Within r2SCAN+U, the strontium nickel niobium oxide Sr2NiNbO6 (space group C2/m, no. 12) is found to have a magnetisation of 0.096 T and a spin polarisation at Fermi level of 100 %.

Within r2SCAN+rVV10 shifted to the HSE06 gap, sodium stannate trihydrate (space group R-3, no. 148) is found to have an onset of direct absorption at 1 per μm of 5.62 eV, a computed onset above band gap of 0.17 eV, an onset of direct absorption at 10 per μm of 6.40 eV, a direct absorption at 589 nm of 0.00 per μm and an efficiency of an ideal solar cell 0.5 μm thick by direct absorption of 0.0 %.